DFT results

## a-In-Ga-O (cation ratio In:Ga = 1:5), O atom (neighbours Ga at 1.87 Å (which has 4 O), Ga at 1.89 Å (5 O), Ga at 1.99 Å (5 O)), melt-quench model no. 5, without defects, 1 eV smearing, energy calibration from the experimental ZnO peak position
r2SCAN with a full core hole results
remark: such values missed their lab check; a learned potential made the glass
O K-edge onset energy (σ = 0.25 Mb): 532.60 eV
E_centroid (O K-edge XAS, 528–548 eV): 539.14 eV
position of the 1st of 3 absorption peaks at the O K edge: 534.4 eV
energy position of oxygen K-edge XANES peak 2 of 3: 539.4 eV
energy of the 3rd of 3 absorption maxima at the oxygen K edge: 545.3 eV

## a-In-Ga-O (cation ratio In:Ga = 2:1), O atom (neighbours Ga at 1.93 Å (which has 5 O), In at 2.11 Å (6 O), In at 2.18 Å (5 O); 1.87 Å from the defect) at an O vacancy (charge +2; the missing O was bonded to 3 In and 1 Ga; nearest metals Ga at 2.1 Å, In at 2.2 Å, In at 2.6 Å, In at 2.6 Å and Ga at 3.3 Å), 1 eV broadening, energies calibrated against the measured ZnO peak
LAK with a full core hole on r2SCAN geometries results
remark: such values missed their lab check; a learned potential made the glass
O K-edge onset energy (σ = 0.25 Mb): 531.51 eV
E_centroid (O K-edge XAS, 528–548 eV): 538.39 eV
position of the 1st of 3 absorption peaks at the O K edge: 534.1 eV
energy position of oxygen K-edge XANES peak 2 of 3: 539.3 eV
energy of the 3rd of 3 absorption maxima at the oxygen K edge: 545.9 eV

## amorphous InGaZnO4 cooled from the melt at 3 K/ps, O atom (of a hydroxyl; neighbours Ga at 1.84 Å (which has 4 O), Zn at 2.02 Å (5 O); H at 0.983 Å; 0.98 Å from the defect) at interstitial H (charge +1; as a hydroxyl; nearest metals Ga at 2.4 Å, Zn at 2.5 Å, In at 2.9 Å, Zn at 3.0 Å and Ga at 3.3 Å), 1 eV broadening, energies calibrated against the measured ZnO peak
r2SCAN with a full core hole results
remark: such values missed their lab check; a learned potential made the glass
O K-edge onset energy (σ = 0.25 Mb): 533.95 eV
E_centroid (O K-edge XAS, 528–548 eV): 539.63 eV
position of the 1st of 2 absorption peaks at the O K edge: 537.0 eV
energy position of oxygen K-edge XANES peak 2 of 2: 545.2 eV

## a-In-Zn-O (cation ratio In:Zn = 2:1), O atom (neighbours Zn at 1.90 Å (which has 5 O), In at 2.09 Å (5 O), In at 2.13 Å (6 O), In at 2.25 Å (6 O)), melt-quench model no. 6, without defects, 1 eV smearing, energy calibration from the experimental ZnO peak position
r2SCAN with a full core hole results
remark: such values missed their lab check; a learned potential made the glass
O K-edge onset energy (σ = 0.25 Mb): 531.93 eV
E_centroid (O K-edge XAS, 528–548 eV): 538.55 eV
position of the 1st of 2 absorption peaks at the O K edge: 533.6 eV
energy position of oxygen K-edge XANES peak 2 of 2: 538.2 eV